{"compound": "layered hexagonal (held flat) Al0.67Sc0.33N with P on 8.33% of the anion sites", "system": "stress-free, one quasi-random Al32Sc16P4N44 cell", "method": "PBEsol", "remark": "not checked against measurements", "energy above the wurtzite phase [meV per formula unit]": 146.5}
{"compound": "rock salt GaN with Zn on 2.08% of the cation sites and O on 2.08% of the anion sites", "system": "stress-free, one quasi-random Ga47ZnN47O cell", "method": "PBEsol", "remark": "the same calculation in r2SCAN+rVV10 missed its lab check", "energy above the wurtzite phase [meV per formula unit]": 840.6}
{"compound": "halite-type ZnO with cadmium replacing 25% of the host cations", "system": "fully relaxed, single Zn₃₆Cd₁₂O₄₈ SQS", "method": "PBEsol", "remark": "the same calculation in r2SCAN+rVV10 missed its lab check", "energy above the wurtzite phase [meV per formula unit]": 184.3}
{"compound": "planar-constrained hexagonal h-AlN doped with Hf on 12.5% of cation sites and charge-balanced by 4.17% cation vacancies", "system": "fully relaxed, single Al₄₀Hf₆N₄₈ SQS", "method": "HSE06 on r2SCAN+rVV10 geometries", "remark": "not checked against measurements", "energy above the wurtzite phase [meV per formula unit]": 135.2}
{"compound": "B3-type GaN with cation-site occupancies of 25% Mg and 25% Ti", "system": "fully relaxed, single Ga₂₄Mg₁₂Ti₁₂N₄₈ SQS", "method": "r2SCAN+rVV10", "remark": "not checked against measurements", "energy above the wurtzite phase [meV per formula unit]": 52.5}
{"compound": "planar-constrained hexagonal h-GaN doped with Hf on 18.8% of cation sites and charge-balanced by 6.25% cation vacancies", "system": "fully relaxed, single Ga₃₆Hf₉N₄₈ SQS", "method": "PBEsol", "remark": "not checked against measurements", "energy above the wurtzite phase [meV per formula unit]": 215.5}
{"compound": "B3-type AlN with cation-site occupancies of 12.5% Zn and 12.5% Si", "system": "fully relaxed, single Al₃₆Zn₆Si₆N₄₈ SQS", "method": "LDA", "remark": "not checked against measurements", "energy above the wurtzite phase [meV per formula unit]": -14.9}
{"compound": "layered hexagonal (held flat) AlN with Gd on 8.33% of the cation sites", "system": "stress-free, one quasi-random Al44Gd4N48 cell", "method": "PBEsol", "remark": "not checked against measurements", "energy above the wurtzite phase [meV per formula unit]": 192.4}
{"compound": "layered hexagonal Al₀.₈₃Sc₀.₁₇N alloyed with La (2.08% of the cation sublattice), flat layers imposed", "system": "fully relaxed, single Al₃₉Sc₈LaN₄₈ SQS", "method": "r2SCAN", "remark": "not checked against measurements", "energy above the wurtzite phase [meV per formula unit]": 180.5}
{"compound": "zinc blende Al0.67Sc0.33N with La on 2.08% of the cation sites", "system": "stress-free, one quasi-random Al31Sc16LaN48 cell", "method": "r2SCAN+rVV10", "remark": "not checked against measurements", "energy above the wurtzite phase [meV per formula unit]": 114.0}
{"compound": "cubic zinc-blende Al₀.₆₇Sc₀.₃₃N with 33.3% of the cations substituted by Ga", "system": "fully relaxed, single Sc₁₆Al₁₆Ga₁₆N₄₈ SQS", "method": "LDA", "remark": "not checked against measurements", "energy above the wurtzite phase [meV per formula unit]": 74.3}
{"compound": "layered hexagonal (held flat) AlN with compensating vacancies on 2.08% of the cation sites and compensating vacancies on 2.08% of the N sites", "system": "no applied stress or strain, modeled with an Al₄₇N₄₇ cell", "method": "PBEsol", "remark": "not checked against measurements", "energy above the wurtzite phase [meV per formula unit]": 136.8}
{"compound": "layered hexagonal AlN alloyed with Zn and Ti (12.5% and 12.5% of the cation sublattice, respectively), flat layers imposed", "system": "fully relaxed, single Al₃₆Zn₆Ti₆N₄₈ SQS", "method": "r2SCAN+rVV10", "remark": "not checked against measurements", "energy above the wurtzite phase [meV per formula unit]": 154.9}
{"compound": "B3-type AlN with cation-site occupancies of 8.33% Ca and 8.33% Zr", "system": "fully relaxed, single Al₄₀Ca₄Zr₄N₄₈ SQS", "method": "r2SCAN", "remark": "not checked against measurements", "energy above the wurtzite phase [meV per formula unit]": 62.1}
{"compound": "layered hexagonal AlN alloyed with Sc (41.7% of the cation sublattice), flat layers imposed", "system": "fully relaxed, single Al₂₈Sc₂₀N₄₈ SQS", "method": "LDA", "remark": "not checked against measurements", "energy above the wurtzite phase [meV per formula unit]": -4.0}
{"compound": "zinc-blende AlN co-doped with 4.17% Hf on the cation sublattice and 4.17% C on the anion sublattice", "system": "fully relaxed, single Al₄₆Hf₂C₂N₄₆ SQS", "method": "r2SCAN", "remark": "not checked against measurements", "energy above the wurtzite phase [meV per formula unit]": 58.4}
{"compound": "layered hexagonal ZnO alloyed with Cd (33.3% of the cation sublattice), flat layers imposed", "system": "fully relaxed, single Zn₃₂Cd₁₆O₄₈ SQS", "method": "PBEsol", "remark": "not checked against measurements", "energy above the wurtzite phase [meV per formula unit]": 99.6}
{"compound": "rock salt AlN with Er on 33.3% of the cation sites", "system": "stress-free, one quasi-random Al32Er16N48 cell", "method": "PBEsol", "remark": "the same calculation in r2SCAN+rVV10 missed its lab check", "energy above the wurtzite phase [meV per formula unit]": 217.0}
{"compound": "rock salt AlN with Zn on 8.33% of the cation sites and Si on 8.33% of the cation sites", "system": "stress-free, one quasi-random Al40Zn4Si4N48 cell", "method": "r2SCAN+rVV10", "remark": "this method missed its lab check", "energy above the wurtzite phase [meV per formula unit]": 380.6}
{"compound": "NaCl-type AlN with Si on 18.8% of cation sites, compensated by 6.25% cation-site vacancies", "system": "fully relaxed, single Al₃₆Si₉N₄₈ SQS", "method": "PBEsol", "remark": "the same calculation in r2SCAN+rVV10 missed its lab check", "energy above the wurtzite phase [meV per formula unit]": 239.1}
{"compound": "B3-type GaN with cation-site occupancies of 12.5% Ca and 12.5% Zr", "system": "fully relaxed, single Ga₃₆Ca₆Zr₆N₄₈ SQS", "method": "HSE06 on r2SCAN+rVV10 geometries", "remark": "not checked against measurements; sensitive to the k-mesh or electronic state", "energy above the wurtzite phase [meV per formula unit]": 44.6}
{"compound": "layered hexagonal AlN alloyed with Zn and W (25% and 8.33% of the cation sublattice, respectively), flat layers imposed", "system": "fully relaxed, single Al₃₂Zn₁₂W₄N₄₈ SQS", "method": "HSE06 on r2SCAN+rVV10 geometries", "remark": "not checked against measurements; a structure wasn't relaxed in its final electronic state; an electronic state is unsure; a structure has almost no gap, so the k-mesh may be too coarse", "energy above the wurtzite phase [meV per formula unit]": 217.0}
{"compound": "cubic zinc-blende Al₀.₆₇Sc₀.₃₃N with 12.5% of the cations substituted by In", "system": "fully relaxed, single Al₂₆Sc₁₆In₆N₄₈ SQS", "method": "PBEsol", "remark": "not checked against measurements", "energy above the wurtzite phase [meV per formula unit]": 87.3}
{"compound": "B3-type AlN with cation-site occupancies of 12.5% Be and 12.5% Si", "system": "fully relaxed, single Al₃₆Be₆Si₆N₄₈ SQS", "method": "LDA", "remark": "not checked against measurements", "energy above the wurtzite phase [meV per formula unit]": 4.6}